{"formula": "clean Si(001)-(2×1) with a top layer of Ge", "case": "reaction C (second layer) + Ge (top layer) → C (top layer) + Ge (second layer) (direct exchange between the top two layers; the two bonded atoms swap places directly, with no adatom or vacancy to help), 2.36 nm² cell", "xc": "transition-state theory on r2SCAN+rVV10", "remark": "not checked against measurements", "log10 of the rate constant in s⁻¹ at 400 °C": -4.7, "log10 of the rate constant in s⁻¹ at 600 °C": -0.5, "log10 of the rate constant in s⁻¹ at 800 °C": 2.2, "log10 of the rate constant in s⁻¹ at 1000 °C": 4.0}
{"formula": "OH-terminated α-Al2O3(0001) with a bridging-OH coverage of 15.3 per nm²", "case": "reaction O-H* + O-Co(C5H5)* → (O)2Co* + CpH (later ligand exchange; following O-H* + CoCp2 → O-Co(C5H5)* + CpH; the grafted Co is bonded to one O and two OH of the surface), 1.37 nm² cell", "xc": "transition-state theory on HSE06-D3(BJ)//r2SCAN+rVV10", "remark": "r2SCAN+rVV10 missed its lab check on barriers; a spin crossing wasn't calculated; the products lie above the transition state; the reference surface isn't in its lowest form; the surface rearranged as it relaxed", "log10 of the rate coefficient in s⁻¹ for crossing the barrier from the path's starting point at 100 °C": -6.7, "log10 of the rate coefficient in s⁻¹ for crossing the barrier from the path's starting point at 200 °C": -2.7, "log10 of the rate coefficient in s⁻¹ for crossing the barrier from the path's starting point at 300 °C": -0.1, "log10 of the rate coefficient in s⁻¹ for crossing the barrier from the path's starting point at 400 °C": 1.8}
{"formula": "Mo(110) with 0.9×10¹⁴ cm⁻² F adsorbed on the terrace", "case": "etch step *MoF + *F → MoF2(g) (the Mo is an adatom, and takes F from the terrace), 1.12 nm² cell", "xc": "transition-state theory on r2SCAN+rVV10", "remark": "not checked against measurements; a higher saddle may lie on the way; the products lie above the transition state", "log10 of the rate constant for crossing the barrier (in s⁻¹) at 25 °C": 1.7, "log10 of the rate constant for crossing the barrier (in s⁻¹) at 250 °C": 6.5, "log10 of the rate constant for crossing the barrier (in s⁻¹) at 600 °C": 9.1}
{"formula": "otherwise clean Si(001)-2×1", "case": "reaction CH3* + H* → CH4(g) (recombinative desorption) at neighbouring atoms of two dimers in one row (Si-CH3 and Si-H), 2.36 nm² cell", "xc": "transition-state theory on HSE06-D3(BJ)//r2SCAN+rVV10", "remark": "r2SCAN+rVV10 missed its lab check on barriers", "log10 of the rate constant in s⁻¹ at 400 °C": -7.6, "log10 of the rate constant in s⁻¹ at 600 °C": -2.8, "log10 of the rate constant in s⁻¹ at 800 °C": 0.1, "log10 of the rate constant in s⁻¹ at 1000 °C": 2.2}
{"formula": "amorphous SiO2 surface with an OH density of 4.1 nm⁻²", "case": "reaction O-Si(SiCl3)Cl2* + H2O → O-Si(SiCl3)Cl(OH)* + HCl (co-reactant's ligand exchange; following O-H* + Si2Cl6 → O-Si(SiCl3)Cl2* + HCl; the grafted Si is bonded to one O of the surface; SiCl3 = trichlorosilyl), 1.45 nm² cell", "xc": "transition-state theory on HSE06-D3(BJ)//r2SCAN+rVV10", "remark": "r2SCAN+rVV10 missed its lab check on barriers; a higher saddle may lie on the way; one patch of a glass that a learned potential made", "base-10 logarithm of the rate constant (s⁻¹) at 300 °C, with the adsorbed state as the initial state": 6.3, "base-10 logarithm of the rate constant (s⁻¹) at 400 °C, with the adsorbed state as the initial state": 7.0}
{"formula": "bare amorphous HfO2", "case": "etch step SOCl2(g) → Cl (on 1 Hf) + SOCl (on 1 Hf and 1 O) (SOCl2 breaking its S-Cl bond), 1.19 nm² cell", "xc": "transition-state theory on r2SCAN+rVV10", "remark": "not checked against measurements; one patch of a glass that a learned potential made", "base-10 logarithm of the forward rate constant in s⁻¹ at 25 °C, with the adsorbed state as the initial state": 6.6, "base-10 logarithm of the forward rate constant in s⁻¹ at 250 °C, with the adsorbed state as the initial state": 8.9, "base-10 logarithm of the forward rate constant in s⁻¹ at 600 °C, with the adsorbed state as the initial state": 10.1}
{"formula": "AlN(10-10), with one NH2 on each top Al and one H on each top N", "case": "reaction N-AlCl2* + N2H4 → N-AlCl(NHNH2)* + HCl (co-reactant's ligand exchange; following N-H* + AlCl3 → N-AlCl2* + HCl; the grafted Al is bonded to one N and two NH2 of the surface), 0.93 nm² cell", "xc": "transition-state theory on rev-vdW-DF2//r2SCAN+rVV10", "remark": "r2SCAN+rVV10 missed its lab check on barriers; a higher saddle may lie on the way; the products lie above the transition state", "base-10 logarithm of the rate constant (s⁻¹) at 300 °C, with the adsorbed state as the initial state": 4.1, "base-10 logarithm of the rate constant (s⁻¹) at 400 °C, with the adsorbed state as the initial state": 5.2}
{"formula": "otherwise H-covered Si(001)-2×1", "case": "reaction AsH3(g) → AsH2* + H* (dissociative adsorption; AsH2 goes to the Si atom and H to the Ge atom) at the two atoms of one dimer (bare Si and bare Ge), 2.36 nm² cell", "xc": "transition-state theory on rev-vdW-DF2//r2SCAN+rVV10", "remark": "r2SCAN+rVV10 missed its lab check on barriers", "base-10 logarithm of the rate constant (s⁻¹) at 800 °C, with the adsorbed state as the initial state": 10.2, "base-10 logarithm of the rate constant (s⁻¹) at 1000 °C, with the adsorbed state as the initial state": 10.5}
{"formula": "clean (110) face of AlAs", "case": "reaction N (adatom) + As (top layer) → N (top layer) + As (adatom) (an adatom's exchange into the top layer), 1.36 nm² cell", "xc": "transition-state theory on HSE06-D3(BJ)//r2SCAN+rVV10", "remark": "not checked against measurements; a lower path may exist", "log10 of the rate constant in s⁻¹ at 400 °C": 10.7, "log10 of the rate constant in s⁻¹ at 550 °C": 11.1, "log10 of the rate constant in s⁻¹ at 700 °C": 11.3}
{"formula": "otherwise clean silicon (001)-2×1 surface with one carbon atom just beneath the site", "case": "reaction BH2* → BH* + H* (decomposition of an adsorbed fragment; the group's H moves to a surface Si atom that is three or more bonds from its site, and its B atom bonds to a surface Si atom that is two bonds from its site) at the two atoms of one dimer (Si-BH2 and Si-H), 2.36 nm² cell", "xc": "transition-state theory on HSE06-D3(BJ)//r2SCAN+rVV10", "remark": "r2SCAN+rVV10 missed its lab check on barriers; the surface rearranged as it relaxed", "log10 of the rate constant in s⁻¹ at 400 °C": 6.2, "log10 of the rate constant in s⁻¹ at 600 °C": 7.7, "log10 of the rate constant in s⁻¹ at 800 °C": 8.6, "log10 of the rate constant in s⁻¹ at 1000 °C": 9.3}
{"formula": "clean Si(001)-2x1 with its in-plane lattice constant changed by −1.5%", "case": "reaction Te (adatom) + Si (top layer) → Te (top layer) + Si (adatom) (an adatom's exchange into the top layer), 2.29 nm² cell", "xc": "transition-state theory on HSE06-D3(BJ)//r2SCAN+rVV10", "remark": "not checked against measurements", "log10 of the rate constant in s⁻¹ at 400 °C": -1.8, "log10 of the rate constant in s⁻¹ at 600 °C": 1.6, "log10 of the rate constant in s⁻¹ at 800 °C": 3.7, "log10 of the rate constant in s⁻¹ at 1000 °C": 5.2}
{"formula": "otherwise H-terminated Ge(110)", "case": "reaction Si2H5* → SiH* + SiH4(g) (elimination from an adsorbed fragment; the group's SiH3 leaves with one of its own H atoms) at two bonded surface atoms (Ge-Si2H5 and Ge-H), 1.36 nm² cell", "xc": "transition-state theory on RPBE//r2SCAN+rVV10", "remark": "not checked against measurements; the products lie above the transition state", "log10 of the rate constant in s⁻¹ at 300 °C": -0.8, "log10 of the rate constant in s⁻¹ at 400 °C": 1.3, "log10 of the rate constant in s⁻¹ at 500 °C": 2.8}
{"formula": "bare β-Si3N4(0001)", "case": "etch step *NH2 + *NH → *N + NH3(g) (NH3 forming from NH2 and a neighbouring NH; once the site has reacted with 3 HCl), 1.50 nm² cell", "xc": "transition-state theory on RPBE//r2SCAN+rVV10", "remark": "not checked against measurements; the initial surface may have a lower form; the products lie above the transition state; the surface is metastable, as it has a lower form", "log10 of the rate constant for crossing the barrier (in s⁻¹) at 25 °C": -4.0, "log10 of the rate constant for crossing the barrier (in s⁻¹) at 250 °C": 3.4, "log10 of the rate constant for crossing the barrier (in s⁻¹) at 600 °C": 7.4}
{"formula": "clean germanium (001) surface with a 2×1 reconstruction", "case": "reaction In (second layer) + Ge (top layer) → In (top layer) + Ge (second layer) (direct exchange between the top two layers; the two bonded atoms swap places directly, with no adatom or vacancy to help), 2.56 nm² cell", "xc": "transition-state theory on HSE06-D3(BJ)//r2SCAN+rVV10", "remark": "not checked against measurements; its electronic state is in doubt", "log10[k(300 °C)/s⁻¹], starting from an intermediate": 5.0, "log10[k(400 °C)/s⁻¹], starting from an intermediate": 6.2, "log10[k(500 °C)/s⁻¹], starting from an intermediate": 7.1}
{"formula": "clean monoclinic ZrO2(-111)", "case": "reaction HfCl3* → HfCl2* + Cl* (further dissociation; following HfCl4 → HfCl3* + Cl*; the grafted Hf is bonded to two O of the surface), 1.33 nm² cell", "xc": "transition-state theory on ωB97M-V//r2SCAN+rVV10", "remark": "not checked against measurements", "log10 of the rate constant in s⁻¹ at 100 °C": 2.3, "log10 of the rate constant in s⁻¹ at 200 °C": 4.5, "log10 of the rate constant in s⁻¹ at 300 °C": 5.9, "log10 of the rate constant in s⁻¹ at 400 °C": 6.9}
{"formula": "clean Si(001)-(2×1) with a top layer of Ge", "case": "reaction Pb (adatom) + Ge (top layer) → Pb (top layer) + Ge (adatom) (an adatom's exchange into the top layer), 2.36 nm² cell", "xc": "transition-state theory on r2SCAN+rVV10", "remark": "not checked against measurements; a spin crossing wasn't calculated; a structure isn't fully relaxed; its electronic state is in doubt", "log10 of the rate constant in s⁻¹ at 400 °C": 2.5, "log10 of the rate constant in s⁻¹ at 600 °C": 5.0, "log10 of the rate constant in s⁻¹ at 800 °C": 6.5, "log10 of the rate constant in s⁻¹ at 1000 °C": 7.6}
{"formula": "H/GaN(0001), with the reaction site excluded from the H coverage", "case": "reaction NH3(g) + CH3* → NH2* + CH4(g) (exchange with a surface group; the molecule's H atom bonds to the surface group's C atom, and the rest of the molecule stays on the surface) at a surface Sc atom next to Ga, H on three top atoms in four, a neighbouring Ga bears H, 1.05 nm² cell", "xc": "transition-state theory on rev-vdW-DF2//r2SCAN+rVV10", "remark": "not checked against measurements", "base-10 logarithm of the rate constant (s⁻¹) at 700 °C, with the adsorbed state as the initial state": 11.1, "base-10 logarithm of the rate constant (s⁻¹) at 900 °C, with the adsorbed state as the initial state": 11.3, "base-10 logarithm of the rate constant (s⁻¹) at 1100 °C, with the adsorbed state as the initial state": 11.5}
{"formula": "Cu(111) with 1.1×10¹⁴ cm⁻² Cl adsorbed on the terrace", "case": "etch step *Cu + *Cl → CuCl(g) (the Cu is an adatom, and takes Cl from the terrace), 0.88 nm² cell", "xc": "transition-state theory on r2SCAN+rVV10", "remark": "not checked against measurements; a higher saddle may lie on the way; the products lie above the transition state", "log10 of the rate constant for crossing the barrier (in s⁻¹) at 25 °C": 10.0, "log10 of the rate constant for crossing the barrier (in s⁻¹) at 250 °C": 11.0, "log10 of the rate constant for crossing the barrier (in s⁻¹) at 600 °C": 11.6}
{"formula": "bare Ir(111)", "case": "reaction NMe2* + H* → HNMe2 (ligand's removal by adsorbed hydrogen; following HNMe2 → NMe2* + H*), 1.02 nm² cell", "xc": "transition-state theory on RPBE//r2SCAN+rVV10", "remark": "not checked against measurements; the products lie above the transition state", "log10 of the rate constant in s⁻¹ at 100 °C": 7.3, "log10 of the rate constant in s⁻¹ at 200 °C": 8.6, "log10 of the rate constant in s⁻¹ at 300 °C": 9.4, "log10 of the rate constant in s⁻¹ at 400 °C": 10.0}
{"formula": "W(110) with 0.9×10¹⁴ cm⁻² F adsorbed on the terrace", "case": "etch step *WF2 + *F → WF3(g) (the W is an adatom, and takes F from the terrace), 1.13 nm² cell", "xc": "transition-state theory on r2SCAN+rVV10", "remark": "not checked against measurements; a higher saddle may lie on the way; the products lie above the transition state", "log10 of the rate constant for crossing the barrier (in s⁻¹) at 25 °C": -0.3, "log10 of the rate constant for crossing the barrier (in s⁻¹) at 250 °C": 5.4, "log10 of the rate constant for crossing the barrier (in s⁻¹) at 600 °C": 8.5}
{"formula": "H-terminated Si0.75Ge0.25(001)-(2×1), pseudomorphically strained to Si (−1.0%)", "case": "reaction H* + H* → H2(g) (recombinative desorption) at neighbouring atoms of two dimers in one row (Si-H and Ge-H), 2.36 nm² cell", "xc": "transition-state theory on rev-vdW-DF2//r2SCAN+rVV10", "remark": "r2SCAN+rVV10 missed its lab check on barriers; one random arrangement of the alloy", "log10 of the rate constant in s⁻¹ at 400 °C": 1.5, "log10 of the rate constant in s⁻¹ at 600 °C": 4.5, "log10 of the rate constant in s⁻¹ at 800 °C": 6.4, "log10 of the rate constant in s⁻¹ at 1000 °C": 7.7}
{"formula": "clean Si(001)-2×1, strained by +1.5% in its plane", "case": "reaction As (adatom) + Si (top layer) → As (top layer) + Si (adatom) (an adatom's exchange into the top layer), 2.44 nm² cell", "xc": "transition-state theory on r2SCAN+rVV10", "remark": "not checked against measurements; a bare dimer is flat rather than buckled in some state; a structure isn't fully relaxed; on this stretched face a flat dimer may be lower; the path was followed in a higher electronic state", "log10 of the rate constant in s⁻¹ at 400 °C": 4.4, "log10 of the rate constant in s⁻¹ at 600 °C": 6.4, "log10 of the rate constant in s⁻¹ at 800 °C": 7.6, "log10 of the rate constant in s⁻¹ at 1000 °C": 8.5}
{"formula": "clean tetragonal SrTiO3(001) with TiO2 as the outermost layer", "case": "etch step *Ti + *OH + HBr(g) → *Ti-Br + H2O(g) (HBr turning OH into H2O, with its Br going to Ti; once the site has reacted with 1 HBr), 1.21 nm² cell", "xc": "transition-state theory on ωB97M-V//r2SCAN+rVV10", "remark": "not checked against measurements; a barrierless path may exist; the products lie above the transition state; the reference surface relaxed to a lower form", "base-10 logarithm of the forward rate constant in s⁻¹ at 25 °C, with the adsorbed state as the initial state": 9.4, "base-10 logarithm of the forward rate constant in s⁻¹ at 250 °C, with the adsorbed state as the initial state": 10.9, "base-10 logarithm of the forward rate constant in s⁻¹ at 600 °C, with the adsorbed state as the initial state": 11.7}
{"formula": "otherwise clean GaN(10-10)", "case": "reaction Ga(CH3)2* → GaCH3* + CH3* (decomposition of an adsorbed fragment; the group's CH3 moves to a surface Ga atom that is three or more bonds from its site, and its Ga atom bonds to a surface N atom that is two bonds from its site) at two bonded surface atoms (Ga-H and N-Ga(CH3)2), 1.32 nm² cell", "xc": "transition-state theory on HSE06-D3(BJ)//r2SCAN+rVV10", "remark": "r2SCAN+rVV10 missed its lab check on barriers", "log10 of the rate constant in s⁻¹ at 700 °C": 11.3, "log10 of the rate constant in s⁻¹ at 900 °C": 11.5, "log10 of the rate constant in s⁻¹ at 1100 °C": 11.6}